First-principles data

r2SCAN run on AlIrPdZr (F-43m) finished: energy of formation = -0.91 eV per atom
r2SCAN run on IrZn6 (Cmmm) finished: energy of formation = -0.19 eV per atom